r²SCAN+SOC gives electrons in LaY3S6 (P21/m) a Seebeck coefficient at 600 K (doping 1e+18 per cm³) of -554 μV/K, a Seebeck coefficient at 600 K (doping 1e+19 per cm³) of -357 μV/K, a Seebeck coefficient at 600 K (doping 1e+20 per cm³) of -168 μV/K and a Seebeck coefficient at 600 K (doping 1e+21 per cm³) of -38 μV/K.